InGaZnO4 (amorphous), Zn atom (bonded to 3 O; to 4 O without the defect; 1.99 Å from the defect) at an O vacancy (charge 0; the missing O was bonded to 2 Ga and 1 Zn; nearest metals Ga at 1.6 Å, Ga at 1.6 Å, Zn at 2.0 Å, Zn at 3.8 Å and In at 3.8 Å); r2SCAN (remark: such values missed their lab check; a learned potential made the glass); ⁶⁷Zn quadrupolar coupling constant C_Q -36.9 MHz; quadrupolar asymmetry parameter ηQ 0.40
α-cristobalite SiO2(101) with 4.9 single silanols per nm², etch step (*O)2HfF2 + HCl(g) → (*O)HfClF2···*OH (HCl adding across the Hf-O back bond; once the site has reacted with 1 HF; Hf in place of the reacting Si atom; the site also has a dative bond to *OH), 1.63 nm² cell; r2SCAN+rVV10; d(Hf–Cl) of the new bond in the product 2.46 angstrom; d(O–H) of the new bond in the product 0.99 angstrom
gas-phase dissociative electron attachment e⁻ + SnCl3(StBu) → SnCl3 + StBu⁻; r2SCAN-D4//ωB97X-D3(BJ) (remark: not checked against measurements); thermochemical threshold at 0 K 0.72 eV
OH-terminated amorphous HfO2 (6.7 OH nm⁻²), MoCl5 adsorbed, 1.19 nm² supercell, gas pressure 10 Pa; transition-state theory on ωB97M-V//r2SCAN+rVV10 (remark: not checked against measurements; includes a rearrangement of the surface; one patch of a glass that a learned potential made); log10(equilibrium coverage) of the molecularly adsorbed species at 250 °C, as a fraction of sites and with reactions neglected 0.0
Mo(CO)6 adsorbed on amorphous Si3N4 with 4.3 NH2 and 4.3 NH per nm², coverage 0.86 per nm², intact; r2SCAN+rVV10 (remark: not checked against measurements; one small patch, and a learned potential made the glass; the surface is metastable, as it has a lower form; at best metastable, as a reacted form is lower in r2SCAN+rVV10); adsorption energy (negative if bound) -0.55 eV
RuCpEt(CO)2 adsorbed on bare Ru(0001), adsorbed as the whole molecule, 0.99 per square nanometre; r2SCAN+rVV10 (remark: at best metastable, as a reacted form is lower in r2SCAN+rVV10); net Bader charge of the adsorbate -0.93 e; work function change upon adsorption -1.17 eV
Pt4 cluster on Cu(111), lowest-energy isomer identified, without surface reaction; PBEsol (remark: the same calculation in r2SCAN+rVV10 missed its lab check; a larger cell may hold a lower, longer shape; the program warned about an electronic state); cohesive energy per atom of the adsorbed cluster, including its bonding to the surface, vs. free atoms (positive = bound) 5.45 eV
the reaction cyclo[CH2CH2CH2CH2CH2CH2CH2CH2]* → cyclo[CH2CH2CH2CH2CH2CH2CH2CH]* + H* on Rh(111); rev-vdW-DF2 (remark: not checked against measurements); reaction energy for separately adsorbed reactants and products 0.10 eV